First-principles data

| compound | space group | case | theory | result |
|---|---|---|---|---|
| ClMg$_2$N | R$\bar{3}$m | - | HSE06 | calculated energy gap 3.65 eV |
| Hf$_2$Li$_2$N$_5$Sc$_2$ | P$\bar{3}$m1 | - | r2SCAN | volume 12.7 A^3/atom |
| Ir$_2$La$_3$O$_{12}$Sc$_2$Sr | P1 | neutral point defect Vac$_{\mathrm{O}}$, under oxygen-rich conditions | r2SCAN | ΔE$_f$ 4.20 eV |
| BaS$_2$SeSi | Pnma | - | r2SCAN | E$_f$ -1.43 eV per atom |